Relaxed structures from a DFT study of V on Nb's site at the 1/2⟨111⟩ screw dislocation in Nb (Im-3m)

They can include metastable forms and reference structures, such as a clean host or a free molecule. Learned potentials proposed many of the starting structures, and made any amorphous part.

The defect in the dipole's cell (Nb404V), relaxed in PBEsol with the first 222 atoms held:
405
Lattice="20.0833 -20.8592 1.4861 20.0833 20.8592 -1.4861 0 0 8.5031" pbc="T T T"
Nb 20.99 17.399 -1.175
Nb 11.526 10.426 -0.655
Nb 15.645 8.146 -0.403
Nb 15.648 12.7 -0.422
Nb 19.699 5.807 -0.261
Nb 19.711 10.424 -0.332
Nb 19.703 15.042 -0.294
Nb 15.62 3.591 -0.241
Nb 19.57 1.177 -0.067
Nb 6.013 5.881 -0.106
Nb 19.572 19.676 -0.13
Nb 15.473 -1.025 0.122
Nb 10.142 3.651 0.221
Nb 10.147 8.156 0.206
Nb 27.484 -3.616 0.392
Nb 4.822 -1.022 0.353
Nb 14.277 5.873 0.534
Nb 14.278 10.423 0.451
Nb 18.362 8.129 0.621
Nb 18.365 12.718 0.604
Nb 22.359 15.099 0.624
Nb 8.775 1.329 0.714
Nb 4.669 3.598 0.686
Nb 18.322 17.317 0.713
Nb 31.622 -5.887 0.841
Nb 18.316 3.533 0.764
Nb 22.243 1.089 0.862
Nb 14.212 1.311 0.86
Nb 18.139 -1.093 1.017
Nb 8.76 5.883 1.038
Nb 22.065 -3.538 1.114
Nb 35.714 -3.602 1.193
Nb 3.562 -3.392 1.203
Nb 7.447 -1.036 1.178
Nb 22.019 -8.134 1.258
Nb 26.105 -5.878 1.344
Nb 12.903 8.155 1.34
Nb 12.908 12.694 1.323
Nb 26.103 -10.428 1.428
Nb 3.401 1.272 1.47
Nb 12.898 3.611 1.486
Nb 17.011 10.423 1.508
Nb 17.003 5.857 1.586
Nb 21.047 12.747 1.558
Nb 17.01 14.989 1.551
Nb 30.235 -8.16 1.673
Nb 30.24 -3.655 1.658
Nb 10.145 -1.034 1.655
Nb 20.987 3.453 1.705
Nb 20.99 17.399 1.659
Nb 16.892 1.268 1.823
Nb 7.389 3.617 1.793
Nb 20.811 -1.182 1.946
Nb 20.809 -19.681 2.008
Nb 34.369 -5.885 1.985
Nb 20.682 -5.812 2.14
Nb 24.762 -3.595 2.12
Nb 12.847 -1.041 2.131
Nb 11.53 5.879 2.225
Nb 11.526 10.426 2.18
Nb 24.733 -12.705 2.3
Nb 24.736 -8.151 2.282
Nb 2.158 -1.094 2.29
Nb 6.077 1.315 2.434
Nb 15.645 8.146 2.431
Nb 15.648 12.7 2.413
Nb 28.855 -10.43 2.534
Nb 28.852 -5.884 2.488
Nb 19.711 10.424 2.502
Nb 19.703 15.042 2.541
Nb 11.511 1.324 2.578
Nb 15.62 3.591 2.593
Nb 19.699 5.807 2.573
Nb 6.013 5.881 2.729
Nb 19.572 19.676 2.705
Nb 19.57 1.177 2.767
Nb 32.993 -3.622 2.92
Nb 23.49 -1.273 2.89
Nb 19.394 -3.457 3.008
Nb 15.473 -1.025 2.956
Nb 10.147 8.156 3.04
Nb 23.378 -5.862 3.127
Nb 10.142 3.651 3.055
Nb 23.371 -14.994 3.162
Nb 23.37 -10.428 3.205
Nb 27.484 -3.616 3.227
Nb 4.822 -1.022 3.187
Nb 14.278 10.423 3.285
Nb 27.473 -12.699 3.39
Nb 27.478 -8.159 3.373
Nb 14.277 5.873 3.369
Nb 18.365 12.718 3.439
Nb 8.775 1.329 3.548
Nb 4.669 3.598 3.52
Nb 18.362 8.129 3.456
Nb 22.359 15.099 3.459
Nb 18.322 17.317 3.547
Nb 18.316 3.533 3.599
Nb 31.622 -5.887 3.676
Nb 22.243 1.089 3.696
Nb 14.212 1.311 3.694
Nb 22.065 -3.538 3.949
Nb 18.139 -1.093 3.851
Nb 8.76 5.883 3.872
Nb 22.059 -17.322 4
Nb 35.714 -3.602 4.027
Nb 3.562 -3.392 4.038
Nb 7.447 -1.036 4.012
Nb 22.019 -8.134 4.092
Nb 26.105 -5.878 4.179
Nb 12.903 8.155 4.175
Nb 12.908 12.694 4.157
Nb 26.103 -10.428 4.262
Nb 3.401 1.272 4.305
Nb 12.898 3.611 4.321
Nb 17.011 10.423 4.342
Nb 17.003 5.857 4.421
Nb 21.047 12.747 4.392
Nb 17.01 14.989 4.386
Nb 30.235 -8.16 4.508
Nb 30.24 -3.655 4.492
Nb 10.145 -1.034 4.489
Nb 20.987 3.453 4.539
Nb 20.99 17.399 4.494
Nb 7.389 3.617 4.627
Nb 16.892 1.268 4.657
Nb 20.809 -19.681 4.843
Nb 34.369 -5.885 4.819
Nb 20.811 -1.182 4.78
Nb 20.682 -5.812 4.975
Nb 24.762 -3.596 4.954
Nb 12.847 -1.041 4.966
Nb 11.526 10.426 5.014
Nb 24.733 -12.705 5.135
Nb 24.736 -8.151 5.116
Nb 2.158 -1.094 5.124
Nb 11.53 5.879 5.059
Nb 15.648 12.7 5.247
Nb 28.852 -5.884 5.322
Nb 6.077 1.315 5.268
Nb 15.645 8.146 5.265
Nb 19.711 10.424 5.336
Nb 28.855 -10.43 5.368
Nb 11.511 1.324 5.412
Nb 15.62 3.591 5.428
Nb 19.699 5.807 5.407
Nb 19.703 15.042 5.375
Nb 19.572 19.676 5.539
Nb 19.57 1.177 5.602
Nb 6.013 5.881 5.563
Nb 23.49 -1.273 5.725
Nb 32.993 -3.622 5.755
Nb 19.394 -3.457 5.843
Nb 15.473 -1.025 5.79
Nb 10.142 3.651 5.89
Nb 10.147 8.156 5.874
Nb 23.371 -14.994 5.996
Nb 23.37 -10.427 6.039
Nb 23.378 -5.862 5.961
Nb 4.822 -1.022 6.022
Nb 27.484 -3.616 6.061
Nb 14.278 10.423 6.12
Nb 27.473 -12.699 6.225
Nb 27.478 -8.159 6.207
Nb 14.277 5.873 6.203
Nb 18.362 8.129 6.29
Nb 18.365 12.718 6.273
Nb 22.359 15.099 6.293
Nb 8.775 1.329 6.382
Nb 18.316 3.533 6.433
Nb 4.669 3.598 6.355
Nb 18.322 17.317 6.382
Nb 31.622 -5.887 6.51
Nb 22.243 1.089 6.53
Nb 14.212 1.311 6.529
Nb 18.139 -1.093 6.686
Nb 8.76 5.883 6.706
Nb 22.059 -17.322 6.834
Nb 22.065 -3.538 6.783
Nb 7.447 -1.036 6.847
Nb 22.019 -8.134 6.926
Nb 35.714 -3.602 6.861
Nb 3.562 -3.392 6.872
Nb 26.105 -5.878 7.013
Nb 12.903 8.155 7.009
Nb 12.908 12.694 6.991
Nb 26.103 -10.428 7.097
Nb 3.401 1.272 7.139
Nb 12.898 3.611 7.155
Nb 17.011 10.423 7.177
Nb 21.047 12.747 7.226
Nb 17.01 14.989 7.22
Nb 30.235 -8.16 7.342
Nb 30.24 -3.655 7.327
Nb 10.145 -1.034 7.324
Nb 17.003 5.857 7.255
Nb 20.987 3.453 7.373
Nb 16.892 1.268 7.491
Nb 7.389 3.617 7.461
Nb 20.811 -1.182 7.614
Nb 20.809 -19.681 7.677
Nb 34.369 -5.885 7.653
Nb 20.682 -5.812 7.809
Nb 24.762 -3.595 7.789
Nb 12.847 -1.041 7.8
Nb 11.53 5.879 7.894
Nb 24.733 -12.705 7.969
Nb 24.736 -8.151 7.951
Nb 2.158 -1.094 7.958
Nb 6.077 1.315 8.103
Nb 28.855 -10.43 8.202
Nb 28.852 -5.884 8.157
Nb 11.511 1.324 8.247
Nb 32.993 -3.622 8.589
Nb 23.49 -1.273 8.559
Nb 19.394 -3.457 8.677
Nb 23.371 -14.994 8.831
Nb 23.378 -5.862 8.795
Nb 23.37 -10.427 8.874
Nb 27.478 -8.159 9.042
Nb 27.473 -12.699 9.059
Nb 22.059 -17.322 9.669
Nb 27.627 10.423 -0.594
Nb 23.694 8.08 -0.384
Nb 23.692 12.77 -0.395
Nb 23.647 3.389 -0.241
Nb 34.17 3.377 -0.154
Nb 30.238 1.035 0.225
Nb 30.253 5.766 0.192
Nb 36.98 -1.275 0.408
Nb 26.323 8.071 0.435
Nb 26.314 12.781 0.429
Nb 11.457 -8.095 0.643
Nb 11.462 -3.388 0.557
Nb 26.298 3.37 0.586
Nb 22.375 10.425 0.584
Nb 32.935 1.039 0.7
Nb 36.816 3.393 0.675
Nb 22.361 5.753 0.652
Nb 7.537 -5.729 0.919
Nb 32.835 5.742 0.948
Nb 26.17 -1.314 1.018
Nb 18.023 -5.76 1.224
Nb 31.606 -1.33 1.164
Nb 28.945 8.08 1.222
Nb 18.016 -15.099 1.257
Nb 22.014 -12.723 1.276
Nb 18.003 -10.434 1.296
Nb 14.088 -3.375 1.293
Nb 28.925 3.387 1.32
Nb 14.02 -12.788 1.439
Nb 14.066 -8.087 1.433
Nb 25.008 10.424 1.435
Nb 35.558 1.022 1.524
Nb 25 5.724 1.499
Nb 24.992 15.131 1.475
Nb 21.047 8.103 1.571
Nb 10.167 -10.466 1.666
Nb 10.147 -5.744 1.672
Nb 24.909 1.022 1.758
Nb 31.55 3.394 1.942
Nb 6.207 -3.371 2.031
Nb 31.543 8.078 1.969
Nb 16.736 -3.394 2.118
Nb 28.871 -1.325 2.132
Nb 20.676 -15.046 2.174
Nb 20.668 -10.43 2.213
Nb 27.629 10.423 2.238
Nb 16.675 -12.776 2.271
Nb 16.687 -8.09 2.257
Nb 34.304 -1.317 2.278
Nb 27.632 5.726 2.289
Nb 12.761 -5.735 2.419
Nb 38.222 1.092 2.422
Nb 23.692 12.771 2.44
Nb 12.751 -10.454 2.457
Nb 23.694 8.08 2.451
Nb 27.537 1.038 2.583
Nb 23.647 3.389 2.593
Nb 8.844 -8.09 2.706
Nb 34.173 3.373 2.682
Nb 8.832 -3.385 2.768
Nb 30.24 5.744 3.042
Nb 19.39 -17.401 3.054
Nb 19.335 -8.11 3.141
Nb 30.239 1.037 3.058
Nb 15.38 -15.128 3.236
Nb 19.328 -12.752 3.158
Nb 15.388 -5.731 3.209
Nb 36.98 -1.275 3.242
Nb 15.368 -10.439 3.273
Nb 26.318 8.071 3.274
Nb 26.313 12.78 3.263
Nb 11.462 -3.388 3.392
Nb 26.297 3.37 3.42
Nb 22.375 10.424 3.418
Nb 11.455 -8.1 3.474
Nb 32.934 1.039 3.535
Nb 36.817 3.391 3.509
Nb 22.361 5.754 3.486
Nb 7.537 -5.728 3.753
Nb 32.841 5.731 3.794
Nb 26.17 -1.314 3.853
Nb 31.606 -1.329 3.999
Nb 18.018 -15.1 4.091
Nb 22.014 -12.723 4.111
Nb 18.005 -10.433 4.129
Nb 18.023 -5.76 4.058
Nb 14.088 -3.375 4.127
Nb 28.937 8.08 4.063
Nb 28.923 3.387 4.156
Nb 14.059 -12.788 4.289
Nb 14.069 -8.083 4.27
Nb 24.997 5.725 4.335
Nb 25.006 10.423 4.271
Nb 24.993 15.13 4.31
Nb 35.559 1.02 4.358
Nb 21.048 8.103 4.406
Nb 10.155 -10.442 4.517
Nb 10.148 -5.744 4.505
Nb 24.91 1.023 4.592
Nb 31.552 3.394 4.783
Nb 6.208 -3.371 4.865
Nb 31.538 8.078 4.875
Nb 20.675 -15.046 5.009
Nb 20.668 -10.43 5.048
Nb 16.737 -3.393 4.952
Nb 28.871 -1.325 4.966
Nb 16.683 -12.776 5.108
Nb 16.689 -8.088 5.091
Nb 34.304 -1.318 5.113
Nb 27.631 5.73 5.127
Nb 27.629 10.42 5.077
Nb 12.758 -10.443 5.303
Nb 12.761 -5.733 5.253
Nb 38.223 1.09 5.257
Nb 23.697 8.08 5.287
Nb 23.692 12.769 5.274
Nb 27.537 1.04 5.418
Nb 23.647 3.39 5.428
Nb 8.843 -8.089 5.542
Nb 34.172 3.372 5.517
Nb 8.832 -3.386 5.603
Nb 19.39 -17.402 5.889
Nb 30.238 1.037 5.893
Nb 30.246 5.755 5.889
Nb 19.329 -12.752 5.994
Nb 19.335 -8.109 5.975
Nb 15.388 -5.728 6.043
Nb 15.379 -15.132 6.076
Nb 15.368 -10.435 6.112
Nb 36.98 -1.275 6.076
Nb 26.327 8.071 6.111
Nb 26.314 12.778 6.097
Nb 11.462 -3.388 6.226
Nb 11.459 -8.1 6.316
Nb 26.298 3.372 6.254
Nb 36.817 3.39 6.343
Nb 22.36 5.753 6.321
Nb 22.375 10.424 6.253
Nb 32.935 1.037 6.367
Nb 7.537 -5.73 6.587
Nb 32.83 5.753 6.645
Nb 26.17 -1.314 6.687
Nb 31.606 -1.33 6.833
Nb 18.016 -15.1 6.925
Nb 22.014 -12.723 6.945
Nb 18.023 -5.759 6.893
Nb 28.975 8.08 6.913
Nb 18.002 -10.432 6.964
Nb 14.088 -3.374 6.961
Nb 28.926 3.391 6.991
Nb 14.05 -12.788 7.132
Nb 14.068 -8.083 7.105
Nb 25.009 10.423 7.104
Nb 24.993 15.13 7.144
Nb 35.558 1.021 7.193
Nb 25 5.725 7.168
Nb 21.047 8.102 7.24
Nb 10.148 -5.746 7.339
Nb 10.162 -10.454 7.363
Nb 24.91 1.023 7.427
Nb 31.552 3.388 7.613
Nb 6.207 -3.372 7.699
V 31.539 8.079 7.673
Nb 20.675 -15.046 7.843
Nb 16.736 -3.393 7.787
Nb 28.871 -1.325 7.8
Nb 16.677 -12.776 7.947
Nb 20.667 -10.43 7.881
Nb 16.688 -8.087 7.925
Nb 34.304 -1.317 7.947
Nb 27.631 5.726 7.959
Nb 12.761 -5.733 8.087
Nb 38.223 1.091 8.091
Nb 12.745 -10.467 8.154
Nb 27.537 1.039 8.252
Nb 8.845 -8.094 8.378
Nb 8.832 -3.386 8.437
Nb 19.39 -17.402 8.723
Nb 19.329 -12.752 8.828
Nb 19.335 -8.109 8.809
Nb 15.381 -15.132 8.908
Nb 15.37 -10.435 8.944
Nb 15.388 -5.729 8.877

The defect in the dipole's cell (Nb404V), relaxed in PBEsol with the first 222 atoms held:
405
Lattice="20.0833 -20.8592 1.4861 20.0833 20.8592 -1.4861 0 0 8.5031" pbc="T T T"
Nb 20.99 17.399 -1.175
Nb 27.617 10.427 -0.593
Nb 15.645 8.146 -0.403
Nb 23.69 12.772 -0.394
Nb 19.699 5.807 -0.261
Nb 19.711 10.424 -0.332
Nb 19.703 15.042 -0.294
Nb 15.62 3.591 -0.241
Nb 6.013 5.881 -0.106
Nb 15.473 -1.025 0.122
Nb 10.142 3.651 0.221
Nb 10.147 8.156 0.206
Nb 4.822 -1.022 0.353
Nb 26.31 12.783 0.428
Nb 14.277 5.873 0.534
Nb 11.457 -8.085 0.644
Nb 11.462 -3.385 0.558
Nb 18.362 8.129 0.621
Nb 22.372 10.425 0.586
Nb 18.365 12.718 0.604
Nb 22.359 15.099 0.624
Nb 8.775 1.329 0.714
Nb 4.669 3.598 0.686
Nb 18.316 3.533 0.764
Nb 7.535 -5.726 0.917
Nb 14.212 1.311 0.86
Nb 8.76 5.883 1.038
Nb 18.024 -5.757 1.225
Nb 3.562 -3.392 1.203
Nb 7.447 -1.036 1.178
Nb 18.022 -15.104 1.255
Nb 22.016 -12.722 1.275
Nb 18.009 -10.43 1.293
Nb 14.088 -3.372 1.294
Nb 12.903 8.155 1.34
Nb 14.072 -8.076 1.438
Nb 25.001 10.426 1.438
Nb 3.401 1.272 1.47
Nb 12.898 3.611 1.486
Nb 17.011 10.423 1.508
Nb 24.991 15.132 1.475
Nb 17.003 5.857 1.586
Nb 21.045 8.102 1.573
Nb 21.047 12.747 1.558
Nb 10.149 -10.432 1.682
Nb 10.148 -5.739 1.67
Nb 10.145 -1.034 1.655
Nb 20.99 17.399 1.659
Nb 16.892 1.268 1.823
Nb 7.389 3.617 1.793
Nb 20.809 -19.681 2.008
Nb 6.207 -3.37 2.03
Nb 16.736 -3.391 2.119
Nb 12.847 -1.041 2.131
Nb 20.678 -15.047 2.173
Nb 20.67 -10.429 2.211
Nb 11.53 5.879 2.225
Nb 27.617 10.427 2.242
Nb 16.691 -12.777 2.273
Nb 24.733 -12.705 2.3
Nb 16.692 -8.084 2.259
Nb 2.158 -1.094 2.29
Nb 12.761 -5.727 2.421
Nb 6.077 1.315 2.434
Nb 15.645 8.146 2.431
Nb 23.69 12.772 2.44
Nb 12.764 -10.432 2.472
Nb 19.711 10.424 2.502
Nb 19.703 15.042 2.541
Nb 11.511 1.324 2.578
Nb 15.62 3.591 2.593
Nb 19.699 5.807 2.573
Nb 8.84 -8.084 2.707
Nb 6.013 5.881 2.729
Nb 8.831 -3.384 2.768
Nb 15.473 -1.025 2.956
Nb 10.147 8.156 3.04
Nb 19.392 -17.403 3.054
Nb 19.336 -8.107 3.14
Nb 10.142 3.651 3.055
Nb 23.371 -14.994 3.162
Nb 19.334 -12.752 3.156
Nb 15.388 -5.726 3.211
Nb 4.822 -1.022 3.187
Nb 15.38 -10.431 3.275
Nb 26.31 12.783 3.262
Nb 27.473 -12.699 3.39
Nb 11.462 -3.385 3.392
Nb 14.277 5.873 3.369
Nb 22.372 10.425 3.42
Nb 18.365 12.718 3.439
Nb 11.457 -8.085 3.478
Nb 8.775 1.329 3.548
Nb 4.669 3.598 3.52
Nb 18.362 8.129 3.456
Nb 22.359 15.099 3.459
Nb 18.316 3.533 3.599
Nb 14.212 1.311 3.694
Nb 7.535 -5.726 3.752
Nb 8.76 5.883 3.872
Nb 22.059 -17.322 4
Nb 3.562 -3.392 4.038
Nb 7.447 -1.036 4.012
Nb 18.022 -15.104 4.089
Nb 22.016 -12.722 4.109
Nb 18.009 -10.43 4.128
Nb 18.024 -5.757 4.059
Nb 14.088 -3.372 4.128
Nb 12.903 8.155 4.175
Nb 14.072 -8.076 4.272
Nb 3.401 1.272 4.305
Nb 12.898 3.611 4.321
Nb 17.011 10.423 4.342
Nb 25.001 10.426 4.272
Nb 24.991 15.132 4.309
Nb 17.003 5.857 4.421
Nb 21.044 8.102 4.407
Nb 21.047 12.747 4.392
Nb 10.149 -10.432 4.517
Nb 10.148 -5.739 4.504
Nb 10.145 -1.034 4.489
Nb 20.99 17.399 4.494
Nb 7.389 3.617 4.627
Nb 16.892 1.268 4.657
Nb 20.809 -19.681 4.843
Nb 6.207 -3.37 4.864
Nb 20.678 -15.047 5.007
Nb 20.67 -10.429 5.046
Nb 16.736 -3.391 4.953
Nb 12.847 -1.041 4.966
Nb 16.691 -12.777 5.107
Nb 24.733 -12.705 5.135
Nb 16.692 -8.084 5.093
Nb 2.158 -1.094 5.124
Nb 11.53 5.879 5.059
Nb 27.617 10.427 5.076
Nb 12.764 -10.432 5.306
Nb 12.761 -5.727 5.255
Nb 6.077 1.315 5.268
Nb 15.645 8.146 5.265
Nb 19.711 10.424 5.336
Nb 23.69 12.772 5.275
Nb 11.511 1.324 5.412
Nb 15.62 3.591 5.428
Nb 19.699 5.807 5.407
Nb 19.703 15.042 5.375
Nb 8.84 -8.084 5.541
Nb 8.831 -3.384 5.602
Nb 6.013 5.881 5.563
Nb 15.473 -1.025 5.79
Nb 19.392 -17.404 5.888
Nb 10.142 3.651 5.89
Nb 10.147 8.156 5.874
Nb 23.371 -14.994 5.996
Nb 19.334 -12.752 5.99
Nb 19.336 -8.107 5.975
Nb 15.388 -5.726 6.045
Nb 4.822 -1.022 6.022
Nb 15.38 -10.431 6.11
Nb 26.31 12.783 6.096
Nb 27.473 -12.699 6.225
Nb 11.462 -3.385 6.226
Nb 14.277 5.873 6.203
Nb 11.457 -8.085 6.313
Nb 18.362 8.129 6.29
Nb 22.372 10.425 6.254
Nb 18.365 12.718 6.273
Nb 22.359 15.099 6.293
Nb 8.775 1.329 6.382
Nb 18.316 3.533 6.433
Nb 4.669 3.598 6.355
Nb 14.212 1.311 6.529
Nb 7.535 -5.726 6.586
Nb 8.76 5.883 6.706
Nb 22.059 -17.322 6.834
Nb 7.447 -1.036 6.847
Nb 18.022 -15.104 6.923
Nb 22.016 -12.722 6.943
Nb 18.024 -5.757 6.894
Nb 3.562 -3.392 6.872
Nb 18.009 -10.43 6.962
Nb 14.088 -3.372 6.962
Nb 12.903 8.155 7.009
Nb 14.072 -8.075 7.106
Nb 3.401 1.272 7.139
Nb 25.001 10.426 7.107
Nb 24.991 15.132 7.143
Nb 12.898 3.611 7.155
Nb 21.045 8.102 7.242
Nb 17.011 10.423 7.177
Nb 21.047 12.747 7.226
Nb 10.148 -5.739 7.339
Nb 10.145 -1.034 7.324
Nb 17.003 5.857 7.255
Nb 10.149 -10.432 7.351
Nb 16.892 1.268 7.491
Nb 7.389 3.617 7.461
Nb 20.809 -19.681 7.677
Nb 6.207 -3.37 7.699
Nb 20.678 -15.047 7.841
Nb 16.736 -3.391 7.787
Nb 12.847 -1.041 7.8
Nb 16.691 -12.777 7.942
Nb 20.67 -10.429 7.88
Nb 16.692 -8.084 7.927
Nb 11.53 5.879 7.894
Nb 24.733 -12.705 7.969
Nb 2.158 -1.094 7.958
Nb 12.764 -10.432 8.14
Nb 12.761 -5.727 8.089
Nb 6.077 1.315 8.103
Nb 11.511 1.324 8.247
Nb 8.84 -8.084 8.375
Nb 8.831 -3.384 8.437
Nb 19.392 -17.403 8.723
Nb 23.371 -14.994 8.831
Nb 19.334 -12.752 8.824
Nb 19.336 -8.107 8.809
Nb 15.38 -10.431 8.944
Nb 15.388 -5.726 8.88
Nb 27.473 -12.699 9.059
Nb 22.059 -17.322 9.669
Nb 11.526 10.429 -0.654
Nb 23.69 8.078 -0.38
Nb 15.646 12.703 -0.422
Nb 34.168 3.36 -0.153
Nb 19.574 1.177 -0.07
Nb 19.572 19.677 -0.128
Nb 30.209 0.983 0.224
Nb 30.234 5.723 0.207
Nb 27.504 -3.582 0.384
Nb 36.978 -1.275 0.412
Nb 26.31 8.068 0.44
Nb 14.277 10.425 0.45
Nb 26.304 3.354 0.575
Nb 32.921 1.028 0.702
Nb 36.817 3.385 0.676
Nb 22.36 5.751 0.652
Nb 18.321 17.318 0.715
Nb 31.619 -5.88 0.845
Nb 22.251 1.086 0.855
Nb 26.189 -1.318 1.012
Nb 18.142 -1.093 1.016
Nb 32.843 5.715 0.959
Nb 22.071 -3.535 1.113
Nb 31.584 -1.339 1.148
Nb 35.71 -3.596 1.195
Nb 28.924 8.075 1.234
Nb 22.02 -8.132 1.259
Nb 26.11 -5.871 1.348
Nb 28.918 3.362 1.313
Nb 12.907 12.696 1.325
Nb 26.104 -10.426 1.43
Nb 14.071 -12.79 1.451
Nb 35.555 1.015 1.528
Nb 24.995 5.718 1.5
Nb 17.007 14.991 1.552
Nb 30.233 -8.155 1.676
Nb 30.241 -3.654 1.677
Nb 24.918 1.017 1.747
Nb 20.991 3.451 1.702
Nb 20.816 -1.182 1.942
Nb 31.544 3.371 1.943
Nb 34.364 -5.88 1.987
Nb 31.54 8.075 2.005
Nb 20.685 -5.811 2.14
Nb 24.774 -3.59 2.119
Nb 28.865 -1.324 2.092
Nb 11.526 10.427 2.18
Nb 24.738 -8.148 2.286
Nb 34.3 -1.317 2.282
Nb 27.618 5.716 2.288
Nb 38.221 1.089 2.425
Nb 15.648 12.702 2.413
Nb 28.855 -10.428 2.535
Nb 28.851 -5.878 2.496
Nb 23.69 8.079 2.454
Nb 27.54 1.033 2.562
Nb 23.649 3.386 2.589
Nb 34.17 3.361 2.681
Nb 19.571 19.676 2.707
Nb 19.573 1.177 2.764
Nb 32.99 -3.617 2.921
Nb 23.498 -1.273 2.886
Nb 19.396 -3.457 3.006
Nb 30.233 5.727 3.04
Nb 23.383 -5.858 3.128
Nb 30.227 1.018 3.064
Nb 15.388 -15.14 3.237
Nb 23.371 -10.426 3.207
Nb 27.492 -3.603 3.231
Nb 36.978 -1.275 3.247
Nb 26.31 8.069 3.275
Nb 14.277 10.425 3.286
Nb 27.479 -8.154 3.378
Nb 26.295 3.363 3.412
Nb 32.928 1.028 3.537
Nb 36.818 3.385 3.51
Nb 22.358 5.751 3.487
Nb 18.319 17.318 3.55
Nb 31.619 -5.884 3.684
Nb 22.248 1.087 3.691
Nb 18.141 -1.093 3.849
Nb 32.846 5.718 3.793
Nb 22.07 -3.535 3.948
Nb 26.185 -1.315 3.854
Nb 35.708 -3.6 4.03
Nb 31.592 -1.338 3.987
Nb 22.021 -8.131 4.094
Nb 28.925 8.076 4.068
Nb 26.108 -5.871 4.183
Nb 28.922 3.375 4.153
Nb 12.907 12.698 4.158
Nb 14.071 -12.79 4.285
Nb 26.105 -10.425 4.265
Nb 24.993 5.72 4.334
Nb 35.553 1.016 4.364
Nb 17.006 14.991 4.387
Nb 30.236 -8.156 4.512
Nb 30.239 -3.646 4.507
Nb 20.99 3.451 4.537
Nb 24.913 1.017 4.583
Nb 34.362 -5.884 4.823
Nb 20.815 -1.182 4.776
Nb 31.549 3.374 4.776
Nb 31.541 8.076 4.84
Nb 20.685 -5.81 4.975
Nb 24.771 -3.586 4.959
Nb 28.874 -1.341 5.034
Nb 11.526 10.429 5.015
Nb 24.739 -8.146 5.121
Nb 34.295 -1.32 5.116
Nb 27.623 5.716 5.124
Nb 15.647 12.703 5.247
Nb 28.852 -5.874 5.331
Nb 38.221 1.088 5.26
Nb 23.69 8.078 5.289
Nb 28.856 -10.426 5.37
Nb 27.534 1.04 5.39
Nb 23.649 3.383 5.426
Nb 34.17 3.363 5.517
Nb 19.571 19.676 5.541
Nb 19.573 1.177 5.599
Nb 23.498 -1.272 5.721
Nb 32.98 -3.613 5.76
Nb 19.395 -3.457 5.841
Nb 30.223 1.011 5.902
Nb 30.237 5.726 5.876
Nb 23.372 -10.425 6.041
Nb 23.384 -5.857 5.963
Nb 15.389 -15.14 6.072
Nb 27.493 -3.599 6.074
Nb 36.975 -1.276 6.081
Nb 26.311 8.067 6.11
Nb 14.278 10.425 6.12
Nb 27.48 -8.151 6.213
Nb 26.3 3.36 6.251
Nb 36.817 3.385 6.345
Nb 22.359 5.75 6.322
Nb 32.924 1.023 6.372
Nb 18.32 17.319 6.384
Nb 31.615 -5.872 6.521
Nb 22.248 1.085 6.525
Nb 32.846 5.718 6.628
Nb 26.209 -1.318 6.702
Nb 18.141 -1.093 6.684
Nb 22.069 -3.534 6.78
Nb 31.558 -1.337 6.83
Nb 22.021 -8.132 6.928
Nb 35.706 -3.597 6.864
Nb 28.926 8.076 6.903
Nb 26.11 -5.867 7.021
Nb 28.923 3.365 6.988
Nb 12.906 12.701 6.992
Nb 14.072 -12.79 7.119
Nb 26.105 -10.425 7.099
Nb 35.551 1.015 7.198
Nb 24.997 5.715 7.169
Nb 17.007 14.992 7.221
Nb 30.235 -8.151 7.345
Nb 30.211 -3.6 7.349
Nb 24.923 1.015 7.42
Nb 20.991 3.451 7.372
Nb 20.816 -1.182 7.61
Nb 31.544 3.364 7.612
Nb 34.363 -5.879 7.655
Nb 31.541 8.076 7.674
Nb 20.685 -5.811 7.809
Nb 24.768 -3.591 7.79
V 28.857 -1.357 7.82
Nb 34.29 -1.317 7.95
Nb 24.738 -8.147 7.956
Nb 27.623 5.714 7.959
Nb 38.221 1.088 8.094
Nb 28.855 -10.427 8.204
Nb 28.854 -5.871 8.163
Nb 27.572 0.978 8.223
Nb 23.653 3.382 8.259
Nb 32.984 -3.612 8.59
Nb 23.502 -1.273 8.552
Nb 19.396 -3.457 8.676
Nb 23.383 -5.859 8.799
Nb 15.388 -15.14 8.907
Nb 23.372 -10.426 8.875
Nb 27.478 -8.153 9.047
